InBAl2P4 (P3m1); r2SCAN+D3(BJ); calculated band gap 0.23 eV
In4AsSb3 (Cmmm); DFT (PBEsol); calculated band gap 0.00 eV
SnGeSSe, ultrathin sheet, +2% biaxial strain in its plane; HSEsol; calculated band gap 1.49 eV
Al3NP2 (P3m1); HSE06 hybrid DFT; calculated band gap 0.87 eV
Ba3ZrTi2O9 (P4/mmm), -3.6% biaxial strain in the (001) plane; PBEsol0; calculated band gap 4.05 eV
TaIr2NiSi4 (Pm); DFT (PBE); calculated band gap 0.00 eV
AcI3 (P63/m); HSE06 hybrid DFT; calculated band gap 3.75 eV
InGa7Se7S (P3m1), +2.25% shear strain between [1-100] and [0001]; DFT-LDA; calculated band gap 0.74 eV
AsF5 (I4/m), +0.5% biaxial strain in the (001) plane; GW (G0W0@PBE); calculated band gap 7.75 eV
HfSiC2 (R3m); HSE06@PBE; calculated band gap 2.06 eV
ScAl2B5N8 (Cm); DFT-LDA; calculated band gap 2.25 eV
57R-SiC; DFT (PBE); calculated band gap 1.85 eV; vs measured: SiC (2H, P63mc): band gap 3.3 eV (298 K, indirect, approximate)
Si5C4Sn (R3m), at 4.5 GPa; rev-vdW-DF2; calculated band gap 0.00 eV
Pb2HfZrO6 (P4/mmm); HSE06@PBE; calculated band gap 3.51 eV
MnFePd3Ni3 (Pmm2), +2.4% uniaxial strain along [001], other dimensions held; DFT (PBEsol); calculated band gap 0.00 eV
BAlN2 (P-4m2), -1% biaxial strain in the (001) plane; DFT-LDA; calculated band gap 3.06 eV
LiCuO2 (R-3m); DFT (PBEsol) (remark: not the ground state; doubtful); calculated band gap 0.00 eV
HfTiS4 (P-3m1), +1% biaxial strain in the (0001) plane; DFT (PBE) (remark: doubtful: the gap is so narrow that the bands may be crossed or inverted); calculated band gap 0.13 eV
Pb2ZrSnO6 (P4/mmm); MS2; calculated band gap 2.46 eV
SbNb2AsO10 (Pm); DFT (PBEsol); calculated band gap 0.00 eV
RbLiMgF4 (P4/mmm), at 4 GPa; HSE06@PBE; calculated band gap 8.05 eV
LiVS2 (C2/m); DFT (PBE); calculated band gap 0.00 eV
Sc2Al3B3N8 (Pm); r2SCAN meta-GGA; calculated band gap 2.49 eV
Ag2S (Cmcm), started as P21/c; r2SCAN meta-GGA; calculated band gap 1.56 eV; vs measured: Ag2S (α, monoclinic): band gap 1.0 eV (298 K, approximate)